First-principles data

At the r2SCAN level, the neutral point defect V_Cs in rhombohedral perovskite cesium germanium iodide (45-atom cell) shows a mean radial shift ⟨Δr⟩ of the defect's first neighbours (negative if inward) of 0.090 Å and a largest atomic shift in the host crystal of 0.165 Å.
At the PBE level, InGaS2 (space group Pmn21) shows a computed bandgap of 1.4 eV.
According to PBE+D3(BJ), the point defect Sb_Se in ScVSe₂Te₂ (space group P-6m2) (1 in 8) has a substitution energy E_sub of 1.4 eV.
According to rev-vdW-DF2, HfSnPt2S8 (space group C2/m) (remark: doubtful) has an electron effective mass of 0.37 m_0.
At the LDA level, CaLaIn₂ intermetallic (space group I4/mmm) shows a density of states N(E) averaged over approximately E_F ± 0.4 eV of 0.652 states/eV per atom.
At the r²SCAN+rVV10 level, a (100) film of ZrO2 (about 8 Å thick, with S for the outermost O) shows an ionization energy of 6.9 eV.
At the PBE level, rhombohedral perovskite BiAlO₃ shows a ΔH_f of -2.0 eV atom⁻¹.
According to PBE, Th2S3-type titanium(III) oxide (remark: doubtful: the gap is so narrow that the bands may be crossed or inverted) has a computed bandgap of 0.1 eV. Experiment gives Ti2O3 (corundum, R-3c) a band gap of 0.2 eV (approximate, semiconducting phase below 390 K).
According to PBE, CuPt-ordered Ga₂PAs has a ΔH_f of -0.4 eV atom⁻¹.
At the HSE06 level, brookite TiO2 (space group Pbca) shows a computed bandgap of 3.9 eV. Measurements on TiO2 (Pbca) find a band gap of 3.2 eV (brookite).
According to MACE-MPA-0 (machine-learned potential), Pb₂SiGeO₈ (space group Pm) has a bulk modulus B of 154 GPa.
According to LDA, the (100) surface of BaFe2S4 (space group I4/m) (10.9 Å film) (remark: doubtful) has a surface energy σ of 0.4 J/m2.
At the PBE level, the point defect S_As in chalcopyrite zinc tin arsenide (12.5% S) shows a computed E_LUMO − E_HOMO of 0.000 eV.
At the LDA level, a sheet of TiMoTe4 shows a density of states N(E) averaged over approximately E_F ± 0.4 eV of 0.712 states/eV per atom.
According to PBE+D3, In₄GaAsPSb₃ (space group Cm) has a ΔH_f of -0.2 eV atom⁻¹.
According to LDA, the (001) face of fcc lithium (12.9 Å film) has a computed bandgap of 0.0 eV. In experiments on bulk Li (phase not stated), the band gap is 0 eV (a metal, no gap).